* tavorite-type HFeSO5, neutral vacancy on the O sublattice (site 2 of 3), 32-atom simulation cell: B1WC (remark: not the ground state) calculated largest E_g near the Fermi energy 2.273 eV, calculated gap between the highest occupied and lowest unoccupied levels 2.273 eV, cell spin magnetic moment 20 μ_B, largest local magnetic moment (spin contribution) 4.226 μ_B
* Ca5SrSe6 in C2/m: hybrid DFT (HSE06) calculated largest E_g near the Fermi energy 3.013 eV, calculated gap between the highest occupied and lowest unoccupied levels 3.013 eV
* KVCl6 in F-43m: DFT (LDA) calculated largest E_g near the Fermi energy 0.437 eV, calculated gap between the highest occupied and lowest unoccupied levels 0.437 eV
* Cd5Hg3Te8 in P-4: hybrid DFT (HSE06) calculated largest E_g near the Fermi energy 0.881 eV, calculated gap between the highest occupied and lowest unoccupied levels 0.881 eV